First-principles data

Compound  Space group  Case  Method  Remark  Result
Al2Ca  Fd-3m  antisite disorder, long-range order parameter 0.76, where 1 is ordered and 0 random  GGA-PBEsol  -  typical nearest-neighbor distance d(Ca–Ca) 3.40 Å; typical separation of Ca from its nearest Al neighbour 3.16 Å; typical nearest-neighbor distance d(Al–Al) 2.74 Å
interstitial Cl in amorphous In-Ga-Zn oxide (In:Ga:Zn = 2:1:1)  -  at a site where it rests at charge -1 as a chloride ion, with Cl bonded to Zn at 2.31 Å, In at 2.71 Å, In at 2.88 Å, In at 2.98 Å, Fermi level at the conduction band minimum, against ½Cl2  r²SCAN  a learned potential made the glass; not checked against measurements; one site in one model  defect formation energy, q = -1 -1.55 eV
rock-salt MgO supercell with 2 of its 16 Mg atoms replaced by Be  -  one quasi-random cell, (001) film clamped to the lattice of VN, space group P1, pseudocubic axes a ≤ b  PBEsol on r2SCAN+rVV10 geometries  not checked against measurements  mean Born effective charge Z*aa of O -1.95 e; bb component of the Born effective charge tensor averaged over O sites -1.96 e; ⟨Z*cc⟩ of O -1.97 e
(001)-oriented polar orthorhombic Hf0.5Zr0.5O2 (space group Pca2_1) between short-circuited (110)-oriented molybdenum electrodes  -  film: ordered alloy of 8 cation planes, electrodes: bcc Mo strained to the film, interfaces: abrupt, single domain, P reference: cubic fluorite, added O at top interface: 1/6 per outermost cation, P direction: toward top interface  PBEsol on r2SCAN+rVV10 geometries  not checked against measurements  out-of-plane electric field in the film (negative when opposite to the polarization) -0.6 MV/cm